First-principles data

Y2Sc3AlN6 (C2) by r²SCAN → lattice constant a 5.631 Å, lattice constant b 9.748 Å, lattice constant c 5.605 Å
Ca2Pt3Sn (R-3m), Al atom occupying a Pt lattice site, 1 out of 12 by r²SCAN → lattice constant a 5.632 Å, lattice constant c 13.17 Å, mean distance from the doped site to its 12 nearest neighbours 3.001 Å, change in volume per atom 0.445 %
Zr2TaSi2 (P4/mbm) by r²SCAN → lattice constant a 6.859 Å, lattice constant c 3.745 Å, density 7.909 g/cm³, mean distance to the nearest neighbour 2.592 Å, shortest distance between two atoms 2.432 Å
TaNb2N3 (P-3m1) by r²SCAN → lattice constant a 2.963 Å, lattice constant c 16.79 Å